Q: What does transition-state theory on r2SCAN+rVV10 give for Cu/Cu(111), single adatom at an A-type step (remark: this method missed its lab check on barriers)?
A: The edge-diffusion jump rate per path along the base of the step at 25 °C is 5.3e+06 s⁻¹, the edge-diffusion jump rate per path along the base of the step at 100 °C is 8e+07 s⁻¹, the edge-diffusion jump rate per path along the base of the step at 250 °C is 1.8e+09 s⁻¹ and the edge-diffusion jump rate per path along the base of the step at 400 °C is 9.9e+09 s⁻¹.

Task: estimate the transition-state theory on PBEsol result for an adsorbed Ru monomer at a type-B step (triangular microfacet) on Rh(111) (remark: the same calculation in r2SCAN+rVV10 missed its lab check on barriers; the adatom is metastable, as it's lower once it enters or rearranges the surface; functionals disagree on its spin).
Answer: edge-diffusion jump rate per path along the base of the step at 25 °C 20 s⁻¹, edge-diffusion jump rate per path along the base of the step at 100 °C 3000 s⁻¹, edge-diffusion jump rate per path along the base of the step at 250 °C 920000 s⁻¹ and edge-diffusion jump rate per path along the base of the step at 400 °C 2.2e+07 s⁻¹